Calculated properties

Compound	Space group	System	Theory	Remark	Result
pristine β-Si<sub>3</sub>N<sub>4</sub>(10-10)	-	C atom (in CH3In; bonded to 3 H and In) of reacted InMe3 (split into CH3In (on N) and 2 × CH3 (on Si)), coverage 0.76 × 10¹⁴ cm⁻²	PBEsol ΔSCF on r2SCAN+rVV10 geometries	its lab check passed, but had no case like this; other products may be lower	core-level C 1s binding energy (from the vacuum level of the adsorbate-free surface, calibrated to one measured line) 290.87 eV
*RuCl(CO)<sub>2</sub> → *Ru(CO)<sub>2</sub> + *Cl on the Al/Ru-terminated RuAl(110) facet	-	-	optB88-vdW//rev-vdW-DF2	the same calculation in rev-vdW-DF2 missed its lab check	activation barrier from the adsorbed reactant 0.37 eV
rock salt ZnS with Ca on 41.7% of the cation sites	-	stress-free, one quasi-random Zn28Ca20S48 cell	r2SCAN+rVV10	-	effective coordination number of Zn 4.4; mean bond length of Zn 2.451 Å; effective coordination number of Ca 5.8; mean bond length of Ca 2.785 Å; effective coordination number of S 4.4; mean bond length of S 2.551 Å
reaction Hf(CH3NCH2)(N(CH3)2)3* → Hf(N(CH3)2)3* + CH3NCH2* on Si-terminated HfSi(210) (axes b < c < a)	-	-	rev-vdW-DF2	this method puts whole depositions too far uphill	reaction energy (each species adsorbed separately) -0.08 eV
cubic GaAs	No. 216	substitutional Ge on the Ga site at the As-core 90° Shockley partial, Burgers vector 1/6⟨112⟩, line along ⟨110⟩, glide plane (111), core structure: glide set, with the double-period reconstruction, one defect per 16.0 Å of line	HSE06 on r2SCAN geometries	the same calculation in r2SCAN missed its lab check in Si; includes the potential of a charged line, which depends on the cell	binding energy to the dislocation (positive if they attract, Fermi level 0.25 eV above the valence band) -0.04 eV; binding energy to the dislocation (positive if they attract, Fermi level 1.11 eV above the valence band) 1.44 eV
wurtzite GaN	No. 186	Fe–vacancy defect pair (Fe<sub>Ga</sub>–Vac<sub>Ga</sub>), spin-polarized, total moment 3 μB at charge state +1 and 2 μB at charge state 0	hybrid DFT (HSE06)	the spin is unsure; may be a broken-symmetry spin state; the carrier's state changes on the way, so the curve is extrapolated; the carrier changes its orbital on the way; such barriers missed their lab check, and real ones can be far lower	Marcus capture barrier (electron capture at charge +1) 2.50 eV
amorphous InGaZnO<sub>4</sub> surface carrying 6.9 × 10¹⁴ OH/cm²	-	band of the symmetric C-H stretch of CH3 bonded to Al (one mode per cell) at the reacting site after the step O-H* + O-AlMe2* → (O)2AlMe* + CH4 (earlier: AlMe3 monomer binds at O-H and loses Me as CH4), cell area 1.2 nm²	r2SCAN+rVV10	one small patch, and a learned potential made the glass; the product may have lower forms	mean length of the stretching bonds 1.095 Å
reaction C2H2* → 2 CH* on Al/Cu-terminated θ-CuAl2(101)	-	-	RPBE//rev-vdW-DF2	not checked against measurements	reaction energy (each species adsorbed separately) 1.03 eV
excess P atom in non-crystalline NbN	-	starting positions at the largest voids, after relaxation, mean over sites	DFT (r2SCAN)	this method missed its lab check; a learned potential made the glass; the glass settled further at some sites; single hops understate the barrier to diffusion	barrier of the easiest single hop 1.26 eV; solution energy at the easiest hop's saddle (against bulk P) 2.02 eV
a-Al<sub>2</sub>O<sub>3</sub>/a-InGaZnO<sub>4</sub> stack	-	O atom (bonded to 1 H at 0.97 Å, 1 Ga at 1.85 Å and 1 Zn at 1.94 Å; bonded to the added H; 1.5 Å into the amorphous InGaZnO4 from the interface) at Sn on Ga's site with added H (charge +2; 2.0 Å into the amorphous InGaZnO4 from the interface) in a stack	PBEsol ΔSCF on HSE06 geometries	atoms' shifts narrowly missed their lab check; one small model of the interface; includes a wider rearrangement of the stack	core-level O 1s binding-energy shift (relative to the same atom without the defect) 2.32 eV; initial-state part of the O 1s shift (relative to the same atom without the defect) 1.54 eV; final-state (screening) part of the O 1s shift (relative to the same atom without the defect) 0.78 eV
amorphous In-Ga-Zn oxide (In:Ga:Zn = 4:1:1)	-	13 non-hydroxyl O atoms (those within 4 Å of the defect) at interstitial H (charge -1; as a hydroxyl; nearest metals Zn at 2.5 Å, In at 2.5 Å, In at 2.7 Å, In at 2.8 Å and In at 3.0 Å)	DFT (r2SCAN)	not checked against measurements; a learned potential made the glass; metals trap two of the electrons, and in HSE06 such forms are almost never as stable as charge +1; includes a lasting rearrangement of the glass; without the cell's charged background, about 0.2 eV higher per unit of positive charge	mean initial-state O 1s binding-energy shift (relative to the same atoms without the defect) 0.08 eV
(0001)-oriented 4H-SiC in which every outermost silicon atom carries one hydrogen atom	-	etch step (*C)Si(OH)3 + H2O(g) → *CH + Si(OH)4(g) (H2O breaking the last Si-C back bond; once the site has reacted with 2 H2O), 0.98 nm² surface cell	transition-state theory on HSE06-D3(BJ)//r2SCAN+rVV10	r2SCAN+rVV10 missed its lab check on barriers; on the hexagonally stacked one of this polytype's two terraces	log10 of the rate of crossing the barrier in s⁻¹ (from the gas at 1 Torr, per free site, 25 °C) -18.3; log10 of the rate of crossing the barrier in s⁻¹ (from the gas at 1 Torr, per free site, 250 °C) -9.5; log10 of the rate of crossing the barrier in s⁻¹ (from the gas at 1 Torr, per free site, 600 °C) -4.8; log10 of the rate constant of crossing the barrier in s⁻¹ (from the adsorbed state, 25 °C) -15.7; log10 of the rate constant of crossing the barrier in s⁻¹ (from the adsorbed state, 250 °C) -3.7; log10 of the rate constant of crossing the barrier in s⁻¹ (from the adsorbed state, 600 °C) 2.7
zinc-blende GaP	F-43m	S on P's site next to a vacancy of Ga, charge 0, spin 1, about C3v symmetry, nucleus: Ga with 4 P at 2.36 to 2.38 Å, 2.36 Å from the atom with the most spin, mean of 6 alike	r2SCAN on HSE06 geometries	rough, as it's sensitive to the k-mesh; the isotropic part lacks core polarization; in a test radical the isotropic part was over 25% off the all-electron value	isotropic ⁶⁹Ga hyperfine coupling a -9.53 MHz; axial ⁶⁹Ga hyperfine coupling b (A∥ = a + 2b) 2.91 MHz
HNMe2 adsorbed on α-cristobalite SiO2(101) with 4.9 Cl per nm²	-	molecularly adsorbed at 0.61 per nm²	r2SCAN+rVV10	-	deformation energy of the surface 0.04 eV; deformation energy of the adsorbate 0.00 eV; interaction energy of the deformed adsorbate and surface -0.38 eV; nonlocal dispersion term of the adsorption energy -0.23 eV
AlN(0001) with 75% F coverage relative to the top-layer Al sites	-	Si atom (bonded to 4 H) of intact adsorbed SiH4, coverage 1.00 × 10¹⁴ cm⁻²	r2SCAN on r2SCAN+rVV10 geometries	the slab has an unscreened polarization field; a bond of the surface opens	Bader charge of Si (ground state) 2.60 e; Bader charge of Si (with the core hole, counting its charge) 1.77 e; adsorbate's gain of Bader electrons with the core hole (which overstates the charge transfer) 0.16
alpha-Al2O3	R-3c	Ta on Al's site, net spin 3 μB at charge -1 and 2 μB at charge -2	DD-r2SCAN	one vibration describes it poorly; from an extrapolated curve; such values missed their lab check	Huang Rhys factor (charge -2, from the geometry of charge -1) 48
amorphous GeSe	-	reaction Ge-Ge + NH3 → Ge-NH2 + H-Ge of one molecule with one Ge-Ge bond, at one 2.64 Å bond picked as typical, with the attacked Ge bonded to 2 Se and 1 Ge, and the leaving Ge to 2 Se and 2 Ge at angles of 109°, 111° and 131° to the bond	r2SCAN+rVV10	a learned potential made the glass; other bonds change too; includes a lasting rearrangement of the glass	zero-point correction to the transition-state energy (relative to the free gas and the empty glass) -0.09 eV; zero-point correction to the reaction energy (from the free gas and the empty glass) -0.02 eV
a bilayer of MoSSe (S-Mo-Se from the bottom) on MoSSe (Se-Mo-S from the bottom) with its upper layer shifted 1/6 of the cell's long diagonal from AbA AbA stacking	-	at -4% biaxial strain, sites lettered from the bottom, anions in capitals, AbA BcB is at 1/3	r2SCAN+rVV10	not checked against measurements	energy relative to AbA BcB stacking 40.55 meV per unit cell; interlayer spacing between the facing atomic planes 3.456 Å; electrostatic potential step (vacuum above minus below) -9.2 mV
wurtzite GaN co-doped with Sr (12.5% of cation sites) and Ge (12.5% of cation sites)	-	stress-free, one Ga<sub>36</sub>Sr<sub>6</sub>Ge<sub>6</sub>N<sub>48</sub> SQS, most favourable unconstrained ferroelectric reversal path identified in a cell of 48 f.u.	DFT (LDA)	not checked against measurements	switching barrier 93.3 meV per formula unit
Hdmap adsorbed on Al-terminated NiAl(100)	-	Hdmap: 1-dimethylamino-2-propanol	rev-vdW-DF2	this method missed its lab check on binding energies	harmonic free energy of adsorption at 10 Pa (200 °C) -0.16 eV; harmonic free energy of adsorption at 10 Pa (300 °C) 0.13 eV; harmonic free energy of adsorption at 10 Pa (400 °C) 0.42 eV
F-terminated m-HfO<sub>2</sub>(-111) (18.3 F nm⁻²)	-	reaction Hf(CF3COO)3* + F* + CF3COOH(g) → Hf(CF3COO)4* + HF(g) at a top Hf atom (originally bonded to 6 F; already out on the surface, 6.3 Å from its lattice site), on a reconstructed surface, cell area 1.31 nm²	RPBE//r2SCAN+rVV10	not checked against measurements; crowded by its periodic images; includes a rearrangement of the surface; the surface has many rebuilt forms, and lower ones may exist; the surface is metastable, as it has a lower form	reaction energy of the ligand's uptake 0.94 eV
cubic BAs	-	As on the B site (As<sub>B</sub>), spin-polarized, total moment 0 μB at charge state +2 and 1 μB at charge state +1	HISS	such values missed their lab check	emission width at 0 K (electron capture at charge +2) 0.12 eV; emission width at 0 K (hole capture at charge +1) 0.12 eV
excess Co atom in non-crystalline La<sub>2</sub>O<sub>3</sub>	-	for q = +1, averaged over cells with only the lowest-energy site of each counted	DFT (r2SCAN)	a learned potential made the glass	Bader charge of Co 0.54 e; net spin moment 2 μB
the aqueous cleavage of the Ti-O bond of Ti(OH)F2-OTi(OH)3 (a cluster model of TiO2) by HF	-	3 further explicit waters, etchant at 1 mol/L, a path on which the metal first binds the new group	ωB97M-V/SMD//B3LYP-D4	this method missed its lab check; includes the metal's uptake of water; the metal may hold too few waters; forms with a further bridge, which can be much lower, were left out	Gibbs energy of the reactant complex relative to the separated reactants (25 °C) -22.6 kJ/mol; Gibbs energy of the first transition state relative to the separated reactants (Ti-F forms and H transfer, 25 °C) -6.9 kJ/mol; Gibbs energy of the intermediate relative to the separated reactants (with the bond whole and a new group other than water on the metal, 25 °C) -66.8 kJ/mol; Gibbs energy of the product complex relative to the separated reactants (25 °C) -34.4 kJ/mol
HCO adsorbed on Ru(10-15) precovered with 1.8 (EtCp) per nm²	-	1.69 nm² cell	rev-vdW-DF2	this method missed its lab check on clean surfaces; the clean surface's cell may differ in width	change in adsorption energy from the clean surface (positive if weaker) 0.17 eV
Mg at the coincidence-site-lattice interface Rh(111)/bcc Ta(110)	-	1 solute per 0.75 nm², 6:5 surface unit cell match, twist angle 19.5°, Ta strain -0.4% and -2.4%	DFT (r2SCAN)	this method missed its lab check; an idealized interface, with no sites tried inside the Ta; the host has moments that may be an artifact; the conductor would break within itself first	Rice-Wang change in the work of separation per solute atom (negative if embrittling) (solute on the Rh fracture surface) -0.52 eV; change in the work of separation per area (solute on the Rh fracture surface) -0.11 J/m²
reaction Co(acac)2* + H* → Co(acac)* + Hacac* on Si-terminated CoSi2(111) precovered with 8.1 H per nm²	-	1.49 nm² cell, Hacac: acetylacetone (enol), acac: acetylacetonate	r2SCAN+rVV10//rev-vdW-DF2	the same calculation in rev-vdW-DF2 missed its lab check on clean surfaces' barriers; the layer has a lower arrangement that the search missed; the barrier may be too high, as the path starts above the reactants' lowest state; DFT didn't follow the whole path	activation barrier from the separately adsorbed reactants 1.27 eV
diamond (C)	-	Al–B defect pair (Al<sub>C</sub>–B<sub>C</sub>), C3v-symmetric defect, net charge -1	PBEsol at r2SCAN's lattice	-	mean distance from B to 3 C neighbours (for the defect's B) 1.532 Å
Mg atom occupying an W site in amorphous W<sub>64</sub>B<sub>20</sub>N<sub>16</sub>	-	averaged over sites	DFT (r2SCAN)	not checked against measurements; a learned potential made the glass; some hops end in hardly any well; only 2 sites gave a value; sites were chosen for an easy hop of the host's atom	barrier to hop into a neighbouring W vacancy 0.30 eV; activation energy of the vacancy hop relative to W's own (barrier difference less binding) -1.15 eV
missing gallium atom near the interface of amorphous HfO<sub>2</sub> grown on amorphous InGaZnO<sub>4</sub>	-	1.0 angstroms inside the InGaZnO<sub>4</sub> (amorphous) from interface 1	hybrid DFT (HSE06)	one site in one model; shallow levels aren't counted; includes a wider rearrangement of the stack; a broken-symmetry spin state	stable charge with the Fermi level at the VBM of amorphous InGaZnO4 4 e; stable charge with the Fermi level at the CBM of amorphous InGaZnO4 -1 e
N dangling bond bonded to three Ga, close to the interface of SiO<sub>2</sub> on polar GaN faces	-	1.0 Å into the GaN from interface 2, the N face, (000-1), of GaN against SiO2, total charge +1, reaction: N-H + H on an anion → bare N + H2	DFT (r2SCAN)	one path at one site in one model; only H's modes are counted; not checked against measurements	zero-point correction to the forward barrier (with hydrogen) -0.252 eV; zero-point correction to the forward barrier (with deuterium) -0.178 eV; zero-point correction to the reverse barrier (with hydrogen) -0.055 eV; zero-point correction to the reverse barrier (with deuterium) -0.039 eV; zero-point correction to the reaction energy (with hydrogen) -0.197 eV; zero-point correction to the reaction energy (with deuterium) -0.139 eV
bare Si(111), with adatoms and rest atoms (2×2)	-	C atom (bonded to 3 H and Si; C-Si 1.87 Å) of intact adsorbed SiMe3(NMe2), coverage 0.65 per nm²	HSE06 ΔSCF on r2SCAN+rVV10 geometries	not checked against measurements; the real surface's full reconstruction is left out	core-level C 1s binding-energy shift (relative to C bonded to 3 H and Si in gaseous SiMe3(NMe2), 1.88 Å from its heavy neighbour) 0.93 eV